Computed values

When the reaction COH* → OH* + C* on Cu(111) is calculated with RPBE//rev-vdW-DF2 (remark: not checked against measurements), the reaction energy with each species adsorbed separately is 1.29 eV. We ran rev-vdW-DF2 on the reaction TiCpCl3* + AlCl2* → TiCpCl2* + AlCl3* on Al-terminated Al3Ti(110) (remark: this method puts whole depositions too far uphill) and found that its reaction energy with each species adsorbed separately is -1.07 eV. We ran r2SCAN+rVV10//rev-vdW-DF2 on CH₃CHCH₂* dissociation to CH₃CCH₂* + H* over ε-TaN(101̄1) with N termination (remark: not checked against measurements) and found that its reaction energy with each species adsorbed separately is -0.63 eV. We ran HSE06-D3(BJ)//r2SCAN+rVV10 on the reaction O-H* + HfCl4 → O-HfCl3* + HCl on a-SiO₂ with an OH site density of 4.1 sites/nm² (1.45 nm² of surface per supercell) (remark: not checked against measurements; one patch of a glass that a learned potential made; the slab has a lower form) and found that its ΔE, separated reactants → adsorbed products is -1.09 eV, its ΔEr for non-interacting reactants going to non-interacting products is -0.66 eV and its desorption energy E_des of the gas-phase product is 0.43 eV. We ran RPBE//rev-vdW-DF2 on the reaction Al(N(CH3)2)(C2H5)* → Al(N(CH3)2)* + C2H5* on Al-terminated γ-TiAl(110) (remark: this method puts whole depositions too far uphill) and found that its reaction energy with each species adsorbed separately is 0.73 eV. We ran r2SCAN+rVV10 on the reaction P-O + H2 → P-H + H-O of one molecule with one P-O bond in phosphosilicate glass with one P to eight Si (modelled as Si32P4O74) (mean over 3 typical bonds) (remark: this method missed its lab check on reaction energies; the glass is a bond-switching model) and found that its overall reaction energy from the free gas molecule and guest-free glass to the product (negative if downhill) is 0.47 eV. We ran r2SCAN+rVV10//rev-vdW-DF2 on CHC(O)CC(C)O* + O* -> CC(O)CC(C)O* + OH* on Mo (321) (remark: not checked against measurements) and found that its reaction energy with each species adsorbed separately is 0.86 eV. We ran rev-vdW-DF2 on the elementary step *HCl → *Cl + *H on Ir(111) (remark: not checked against measurements) and found that its reaction energy with each species adsorbed separately is -1.17 eV. When the reaction SiHCl* → Si* + HCl(g) (elimination from an adsorbed fragment; the group's Cl leaves with one of its own H atoms) bridging neighbouring atoms of two dimers in one row (Si and Si) on otherwise H-terminated Si(001)-(2×1) (slab model with a 2.36 nm² lateral cell) is calculated with ωB97M-V//r2SCAN+rVV10 (remark: not checked against measurements; the reference surface relaxed to a lower form), the reaction energy including product desorption is 2.34 eV, the E_rxn, adsorbed final state, no desorption is 2.18 eV and the desorption energy E_des (gaseous product) is 0.16 eV. We ran r2SCAN+rVV10//rev-vdW-DF2 on the surface reaction SiH₂Cl_ads → SiHCl_ads + H_ads on CoSi(100), Co/Si termination (remark: not checked against measurements; the slab's lower magnetic state isn't used) and found that its reaction energy with each species adsorbed separately is 0.28 eV. We ran rev-vdW-DF2 on CCHC(C)CHO* + O* -> CCHC(C)CO* + OH* on Ru (101̄1) (remark: not checked against measurements) and found that its reaction energy with each species adsorbed separately is 0.66 eV. We ran RPBE//rev-vdW-DF2 on the reaction CH3CHO* → CH3CO* + H* on Rh(111) (remark: not checked against measurements) and found that its reaction energy with each species adsorbed separately is -0.76 eV. When the reaction MoO2Cl2 → MoO2Cl* + Cl* at a full inhibitor layer of aniline (bound by aniline → C6H6N* + ½ H2; 2.0 per nm²), less one molecule per cell, on clean Co(0001) (1.47 nm² of surface per supercell) is calculated with r2SCAN+rVV10 (remark: not checked against measurements), the ΔE, separated reactants → adsorbed products is -3.11 eV. We ran ωB97M-V//r2SCAN+rVV10 on the etch step HBr(g) → Br (on 1 Al) + H (on 1 O) (HBr splitting its H-Br bond, starting over Al and O) on clean (0001) facet of α-Al₂O₃ (periodic surface cell, 1.37 nm² in area) (remark: not checked against measurements) and found that its ΔE_rxn (separated reactants → product) is -2.06 eV and its E_product − E_reactants for the same dissociation (reactants separated, product the lowest in energy found and possibly bonded otherwise than written) is -2.21 eV. We ran rev-vdW-DF2//r2SCAN+rVV10 on the reaction HfCp(NMe2)3 → Hf(C5H5)(NMe2)2* + NMe2* (HfCp(NMe2)3 = (cyclopentadienyl)tris(dimethylamido)hafnium) at a full inhibitor layer of butyl(dimethylamino)dimethylsilane (bound by SiMe2(nBu)(NMe2) → SiC8H20N* + ½ H2; 2.0 per nm²), less one molecule per cell, on clean W(110) (1.48 nm² of surface per supercell) (remark: not checked against measurements; other bonds change too) and found that its ΔE, separated reactants → adsorbed products is -1.85 eV. When the dissociation of adsorbed CCHCHCHCO into adsorbed CCHCHCHC and O on Ni(111) is calculated with RPBE//rev-vdW-DF2 (remark: not checked against measurements), the reaction energy with each species adsorbed separately is -0.84 eV. When I atom transfer from adsorbed SiI₃CH₃ to the Si-terminated (112) surface of tetragonal WSi₂, leaving SiI₂CH₃* is calculated with RPBE//rev-vdW-DF2 (remark: not checked against measurements), the reaction energy with each species adsorbed separately is -1.57 eV. When the reaction O-H* + HfI4 → O-HfI3* + HI on Cu₂O(100) with a bridging OH density of 5.6 nm⁻², as a model of the native oxide on Cu (1.43 nm² of surface per supercell) is calculated with HSE06-D3(BJ)//r2SCAN+rVV10 (remark: not checked against measurements), the ΔE, separated reactants → adsorbed products is -1.26 eV, the ΔEr for non-interacting reactants going to non-interacting products is -1.01 eV, the annealed-surface reaction energy, separated reactants to separated products is -1.45 eV and the desorption energy E_des of the gas-phase product is 0.25 eV. We ran rev-vdW-DF2//r2SCAN+rVV10 on the etch step *HfCl2 + HCl(g) → *HfCl2-Cl + H (on 1 O) (HCl splitting its H-Cl bond; once the site has reacted with 2 HCl) on adsorbate-free m-HfO₂(001) (periodic surface cell, 1.06 nm² in area) (remark: not checked against measurements; the surface is metastable, as it has a lower form) and found that its ΔE_rxn (separated reactants → product) is -0.86 eV. When the reaction [C4H10O3P]* + Ru(tmm)(CO)3 → [C4H10O3P]Ru(tmm)(CO)2* + CO (Ru(tmm)(CO)3 = tricarbonyl(trimethylenemethane)ruthenium) at a full inhibitor layer of butylphosphonic acid (bound by BuPO3H2 + OH* → PC4H10O3* + H2O; 3.4 per nm²), less one molecule per cell, on amorphous TiO2 with 4.1 OH per nm² (1.46 nm² cell) is calculated with rev-vdW-DF2//r2SCAN+rVV10 (remark: not checked against measurements; one patch of a glass that a learned potential made; the reference layer relaxed to a lower form), the ΔEr for non-interacting reactants going to non-interacting products is 1.03 eV. When the reaction Ge-H* + SiMe3(NMe2) → Ge-SiMe3* + HNMe2 (SiMe3(NMe2) = (dimethylamino)trimethylsilane) on Si₀.₅Ge₀.₅(100)-2×1 surface with one hydrogen atom bonded to each end of every dimer (1.22 nm² of surface per supercell) is calculated with ωB97M-V//r2SCAN+rVV10 (remark: not checked against measurements; one random arrangement of the alloy), the ΔE, separated reactants → adsorbed products is -0.44 eV, the ΔEr for non-interacting reactants going to non-interacting products is -0.08 eV and the desorption energy E_des of the gas-phase product is 0.35 eV. When the elementary step SiFI₂* + * → SiI₂* + F* on CoSi₂(111) with Si termination is calculated with optB88-vdW//rev-vdW-DF2 (remark: not checked against measurements), the reaction energy with each species adsorbed separately is 0.18 eV. We ran optB88-vdW//rev-vdW-DF2 on the surface reaction H₂O_ads → OH_ads + H_ads on RhAl(110), Al/Rh termination (remark: not checked against measurements) and found that its reaction energy with each species adsorbed separately is -0.64 eV. When the etch step (*N)2(*NH)SiF + ClF3(g) → (*N)2SiF2 + *NH(ClF2) (ClF3 breaking the Si-N back bond (to *NH)) on β-Si₃N₄ (0001) slab with 6.0 surface NH₂ and 6.0 surface NH per square nanometer (periodic surface cell, 1.50 nm² in area) is calculated with rev-vdW-DF2//r2SCAN+rVV10 (remark: not checked against measurements), the ΔE_rxn (separated reactants → product) is 1.62 eV. We ran RPBE//rev-vdW-DF2 on the elementary step SiFN(CH₃)₂* + * → SiN(CH₃)₂* + F* on TaSi₂(101̄2) with Si termination (remark: not checked against measurements) and found that its reaction energy with each species adsorbed separately is -0.07 eV. We ran r2SCAN+rVV10//rev-vdW-DF2 on the dissociation of adsorbed CH₃CH₂CH₂CH₂ into adsorbed CH₃CH₂CH₂CH and H on Pt(111) (remark: not checked against measurements) and found that its reaction energy with each species adsorbed separately is -0.10 eV. When F atom transfer from adsorbed SiF₂I to the Si-terminated (112) surface of tetragonal MoSi₂, leaving SiFI* is calculated with RPBE//rev-vdW-DF2 (remark: not checked against measurements), the reaction energy with each species adsorbed separately is -0.04 eV. When the surface reaction AlBr₂I_ads → AlBrI_ads + Br_ads on Al₃Sc(111), Al/Sc termination is calculated with optB88-vdW//rev-vdW-DF2 (remark: this method puts whole depositions too far uphill), the reaction energy with each species adsorbed separately is -0.07 eV. We ran optB88-vdW//rev-vdW-DF2 on the reaction Zr(CH3NCH2)(N(CH3)2)* → Zr(N(CH3)2)* + CH3NCH2* on Si-terminated ZrSi2(021) (axes c < a < b) (remark: this method puts whole depositions too far uphill) and found that its reaction energy with each species adsorbed separately is 0.10 eV. We ran RPBE//rev-vdW-DF2 on *CHCHC → *CHC + *CH on the Si-terminated (110) facet of Mo₃Si (remark: not checked against measurements) and found that its reaction energy with each species adsorbed separately is 1.08 eV. We ran rev-vdW-DF2 on the formation of cyclo[CH₂CHCHCHCH₂CHCHCH]* and H* from cyclo[CH₂CH₂CHCHCH₂CHCHCH]* on the Si termination of PtSi(011) (lattice constants b < a < c) (remark: not checked against measurements; the surface itself rearranges) and found that its reaction energy with each species adsorbed separately is -0.27 eV. We ran r2SCAN+rVV10 on the ligand transfer F* + Si(CH3)4 → CH3* + SiF(CH3)3, which hands CH3 to a top Zr atom (originally bonded to 5 F and 3 O) on fluorine-terminated m-ZrO₂(1̄11) with a F surface density of 18.0 nm⁻² (periodic surface cell, 1.33 nm² in area) (remark: not checked against measurements; other bonds change too; the product has a lower form; the starting site has a lower form; the surface is metastable, as it has a lower form) and found that its energy change of reaction, separated reactants to products after desorption is 1.39 eV and its desorption energy of the product molecule is 1.20 eV.